Simulation summary

Compound & Symmetry & System & Theory & Remark & Result \\
\hline
rutile SnO2 & P42/mnm & Rh on Sn's site, net spin 1 μB at charge 0 and 0 μB at charge -1 & HISS & such values missed their lab check & emission width at 0 K (electron capture at charge 0) 0.55 eV; emission width at 0 K (hole capture at charge -1) 0.53 eV \\
m-ZrO$_{2}$ & - & N$_\text{O}$ center, 4-fold Zr-coordinated O site, mean distance 2.21 Å, total magnetic moment 1 μB for q = 0 and 0 μB for q = -1, metastable configuration for q = 0 & HISS & one charge is never the lowest (negative U); such values missed their lab check & emission width at 0 K (electron capture at charge 0) 0.60 eV \\
Si & - & Bi$_\text{Si}$–Pt$_\text{Si}$, μ$_{tot}$(q = 0) = 1 μB, μ$_{tot}$(q = -1) = 0 μB, q = -1 in a metastable atomic configuration & HISS & the spin is unsure; such values missed their lab check & emission width at 0 K (electron capture at charge 0) 0.09 eV; emission width at 0 K (hole capture at charge -1) 0.11 eV \\
alpha-quartz SiO2 & P3221 & Ag on Si's site, net spin 2 μB at charge +1 and 1 μB at charge 0 & hybrid DFT (HSE06) & the same atoms are lower as another defect; such values missed their lab check & emission width at 0 K (electron capture at charge +1) 0.54 eV \\
BN & F-43m & interstitial H, net spin 0 μB at charge +1 and 1 μB at charge 0 & DD-r2SCAN & such values missed their lab check & emission width at 0 K (electron capture at charge +1) 0.69 eV; emission width at 0 K (hole capture at charge 0) 0.63 eV \\
aluminum nitride (AlN) & - & Si$_\text{Al}$–V$_\text{Al}$, μ$_{tot}$(q = -1) = 1 μB, μ$_{tot}$(q = -2) = 0 μB, q = -1 in a metastable atomic configuration & hybrid DFT (HSE06) & such values missed their lab check & emission width at 0 K (electron capture at charge -1) 0.57 eV \\
cubic Y$_{2}$O$_{3}$ & Ia$\bar{3}$ & Bi$_\text{Y}$ center, 6-fold O-coordinated Y site, mean distance 2.28 Å, total magnetic moment 1 μB for q = -1 and 0 μB for q = -2, metastable configuration for q = -1 & DD-r2SCAN & one charge is never the lowest (negative U); the host also self-traps holes; such values missed their lab check & emission width at 0 K (hole capture at charge -2) 0.45 eV \\
C & Fd$\bar{3}$m & Li$_\text{C}$ center, N↑ − N↓ equivalent to 1 μB at q = -2 and 0 μB at q = -3 & HISS & an unsure charge correction; such values missed their lab check & emission width at 0 K (electron capture at charge -2) 0.33 eV; emission width at 0 K (hole capture at charge -3) 0.30 eV \\